crystal & space group & system & theory & mean distance to the nearest neighbour [Å] & distance between the film's outermost nuclei [Å] & shortest distance between two atoms [Å] \\
\hline
Ni2MnIn & Fm-3m & (110) surface, 4.2 Å film & DFT (PBEsol) & 2.467 & 2.761 & 2.410 \\
rhombohedral intermetallic FeCo$_{4}$Ni$_{3}$ & R3m & (11-20)-oriented surface, 3.7 Å thick film & DFT (PBEsol) & 2.313 & 2.350 & 2.219 \\
Ti4AuZnC2 & P-6m2 & (11-20) surface, 6.1 Å film & DFT (r2SCAN) & 2.179 & 4.734 & 1.970 \\
hexagonal intermetallic ScRuIn & P-62m & (10-10)-oriented surface, 4.4 Å thick film & DFT (r2SCAN) & 2.598 & 3.662 & 2.550 \\
BeCN2 & I-42d & (110) surface, 8.1 Å film & hybrid DFT (HSE06) & 1.322 & 6.623 & 1.175 \\
tetragonal intermetallic BaGa$_{4}$ & I4/mmm & (100)-oriented surface, 11.3 Å thick film & DFT (r2SCAN) & 2.803 & 9.335 & 2.610 \\
tetragonal BaFe2As2 & I4/mmm & (101) surface, 3.7 Å film & DFT (PBEsol) & 2.518 & 2.820 & 2.321 \\
orthorhombic SnHfGe$_{2}$O$_{8}$ & Cmmm & (010)-oriented surface, 9.9 Å thick film & hybrid DFT (HSE06) & 1.922 & 9.052 & 1.824 \\